TiIrPd (Cmcm)
functional: r2SCAN
worst-axis ρ0λ: 12.9 ×10⁻¹⁶ Ω m²